| Compound | Symmetry | Case | Functional | Volume [Å³/atom] |
|---|---|---|---|---|
| Ag2Br6GeSn | #146 | -3% uniaxial strain parallel to [0001] | r2SCAN+SOC | 32.0 |
| CdMgSSe | #25 | - | vdW-DF3-opt1 | 25.2 |
| PtRh | #221 | - | GGA-PBEsol | 14.6 |
| Pb4SnTe5 | #166 | -2% isotropic strain within the (0001) plane | GFN1-xTB (tight binding) | 28.8 |